{"compound": "Bi4Se3(0001) on a ThTe(110) substrate", "method": "r2SCAN+rVV10", "work of separation [J/m²]": 1.49, "shortest distance across [Å]": 2.84, "contact potential [eV]": 2.70}
{"compound": "P-4m2 InGaAs2(100) [zincblende (110)] on Fm-3m GeTe(110)", "method": "r2SCAN+rVV10", "work of separation [J/m²]": 0.816, "shortest distance across [Å]": 2.67, "interface dipole [eV]": -0.00188}
{"compound": "CoO(100) on a BaSnO3(100) substrate", "method": "r2SCAN+rVV10", "work of separation [J/m²]": 2.36, "shortest distance across [Å]": 2.10, "interface dipole [eV]": -0.00737}
{"compound": "Ta4AlC3(0001) on a Sm2O2Te(102) substrate", "method": "r2SCAN+rVV10", "remark": "this method failed a lab check: work of separation", "work of separation [J/m²]": 1.31}
{"compound": "RbF(100) on a BaSnO3(100) substrate, coincidence cell 3", "method": "r2SCAN+rVV10", "work of separation [J/m²]": 1.55, "shortest distance across [Å]": 2.10, "interface dipole [eV]": -2.23}
{"compound": "film of Ta(110) on rock salt-structured HfN(110)", "method": "r2SCAN+rVV10", "work of separation [J/m²]": 3.90, "work of adhesion (at most twice the metal's surface energy) [J/m²]": 3.90, "contact angle [degrees]": 68.7, "spacing [Å]": 2.16}
{"compound": "R-3m Bi(0001) on P-31m InSiTe3(0001)", "method": "r2SCAN+rVV10", "remark": "this method failed a lab check: work of separation", "work of separation [J/m²]": 0.285}
{"compound": "film of W(110) on anti-rutile-structured Ti2N(111)", "method": "r2SCAN+rVV10", "work of separation [J/m²]": 3.93, "work of adhesion (at most twice the metal's surface energy) [J/m²]": 3.93, "contact angle [degrees]": 89.7, "spacing [Å]": 2.06}
{"compound": "Ti5Si3(0001) on a Nb3Sn(111) substrate", "method": "r2SCAN+rVV10", "work of separation [J/m²]": 4.15, "shortest distance across [Å]": 2.44, "contact potential [eV]": 0.673}
{"compound": "Pm-3m SrTl(100) on Fm-3m TaN(100), fit 2", "method": "r2SCAN+rVV10", "work of separation [J/m²]": 1.27, "shortest distance across [Å]": 2.51, "contact potential [eV]": 0.803}
{"compound": "Fm-3m Al(100) on Pnma Ir2Si(001)", "method": "r2SCAN+rVV10", "work of separation [J/m²]": 3.94, "shortest distance across [Å]": 2.39, "contact potential [eV]": -0.848}
{"compound": "film of Ni(111) on delafossite-structured CuAlO2(01−12)", "method": "r2SCAN+rVV10", "remark": "this method failed a lab check: a work of adhesion's change between two substrates", "work of separation [J/m²]": 1.47, "work of adhesion (at most twice the metal's surface energy) [J/m²]": 1.47, "contact angle [degrees]": 114}